Within r2SCAN, Pb$_3$Sn$_2$S$_2$Se$_3$ (space group No. 160) (remark: doubtful: the gap is so narrow that the bands may be inverted) is found to have a hole mass (harmonic mean over directions) of 0.093 m_e.
C6H10S2 (space group P21/c) (+1.5% biaxial strain in the (001) plane, other dimensions held) was studied in rVV10, where its hole mass (harmonic mean over directions) equals 1.491 m_e, its energy relative to the unstrained cell equals 0.325 meV/atom and its mean in-plane stress, positive in tension equals 0.310 GPa.
Within HSE06+D3, C$_2$H$_9$N$_4$O$_4$P (space group No. 9) (at 3 GPa) (remark: doubtful) is found to have a hole mass (harmonic mean over directions) of 5.008 m_e.
C$_{13}$H$_9$BrN$_2$O$_2$Te (space group No. 14) was studied in rVV10 (remark: doubtful), where its hole mass (harmonic mean over directions) equals 5.060 m_e.
Within PBEsol+U, AlHgCuTe$_3$ (space group No. 8) is found to have a hole mass (harmonic mean over directions) of 0.135 m_e.
Within r2SCAN, SnPb$_4$Se$_2$Te$_3$ (space group No. 44) (+4.5% biaxial strain in the (010) plane) is found to have a hole mass (harmonic mean over directions) of 0.206 m_e, an energy relative to the unstrained cell of 26.49 meV/atom and a mean in-plane stress, positive in tension of 2.584 GPa.
Within LDA, C$_3$ClN (space group No. 11) (at 3 GPa) is found to have a hole mass (harmonic mean over directions) of 1.228 m_e.
Li$_{12}$As$_2$BiP (space group No. 44) (-3.6% uniaxial strain along [010], other dimensions held) was studied in AK13 (remark: doubtful), where its hole mass (harmonic mean over directions) equals 0.528 m_e.
Within PBEsol, KNiO6I (space group P312) (-1.2% uniaxial strain along [0001]) (remark: doubtful) is found to have a hole mass (harmonic mean over directions) of 4.237 m_e.
scheelite gadolinium arsenate was studied in PBEsol, where its hole mass (harmonic mean over directions) equals 1.891 m_e and its largest spin moment on one atom equals 6.827 μB.
Within GLLB-SC, monoclinic TaBiBa$_2$O$_6$ (-3% uniaxial strain along [010]) (remark: doubtful) is found to have a hole mass (harmonic mean over directions) of 0.481 m_e.
Sn$_3$TiS$_7$Se (space group No. 160) (+1% uniaxial strain along [0001]) was studied in HSE06 (remark: doubtful), where its hole mass (harmonic mean over directions) equals 0.937 m_e.